Task: estimate the vdW-DF-cx result for a neutral H interstitial in La6IrP2Se3 (space group P-1) (36-atom cell, from the pure elements) (remark: doubtful: it includes the strain energy of another functional's geometry).
Answer: formation energy E_f -0.6 eV

Q: What does DFT-PBEsol give for a thin (110)-oriented layer of AlTi4Sb (~10 Å thick, indexed on the ordered crystal's axes, outermost Ti replaced by Sc)?
A: The WF is 2.9 eV.

Task: estimate the DFT-HSE06 result for the (001) face of PtSrH4 (space group Immm) (3.5 Å thick).
Answer: IP 6.5 eV

Q: What does DFT-HSE06 give for Sn2Au2Sr3 (space group C2/m)?
A: The DOS near EF (about ±0.2 eV) is 0.347 states/eV per atom.